r2SCAN+rVV10 run on orthorhombic (Pca2_1) Hf0.5Zr0.5O2(001) ferroelectric capacitor with W(110) electrodes at zero bias, 8 cation planes thick, ordered alloy, bcc W strained to fit the film, abrupt single-domain model, polarization counted from cubic fluorite, with 1/2 O removed for each outermost cation at its top interface, polarized away from the top interface, at the interface that the polarization points toward (remark: not checked against measurements) finished: out-of-plane separation Δz between the film's outermost cations and the electrode's terminating plane = 2.55 Å, buckling Δz of the first electrode plane = 0.34 Å, net Bader charge on the half of the electrode adjacent to the interface = -0.10 e/nm², average net Bader charge of the outermost O in the film = -1.26 e, Δz_max of the film's O beyond its outermost cations = 0.89 Å